Simulation summary

According to scalar-relativistic MP2, a free pair of neutral silicon and tin atoms (pair energy minus the sum of the isolated-atom energies, lowest state found) (remark: not checked against measurements) has an interaction energy (1.3 Å apart) of 30.19 eV, an interaction energy (1.4 Å apart) of 19.59 eV, an interaction energy (1.5 Å apart) of 12.28 eV, an interaction energy (1.6 Å apart) of 7.200 eV, an interaction energy (1.8 Å apart) of 1.310 eV and an interaction energy (2 Å apart) of -1.198 eV.